Computed values

compound; case; theory; remark; ¹¹⁵In quadrupole coupling C_Q (eQV_zz/h) [MHz]; asymmetry η_Q of the quadrupole coupling tensor
low-density a-InGaZnO4 (ρ = 4.75 g/cm³); "In atom (neighbours O at 2.07, 2.10, 2.10 and 2.44 Å; H at 1.80 Å; nearest metal Ga at 3.05 Å; 1.8 Å from the defect) at interstitial H (charge -1; as H on metal; nearest metals In at 1.8 Å, Ga at 3.0 Å, Ga at 3.0 Å, In at 3.0 Å and Zn at 3.1 Å)"; LAK on r2SCAN geometries; "such values missed their lab check, which had only other elements; a learned potential made the glass; usually not the lowest form at this charge"; 279; 0.35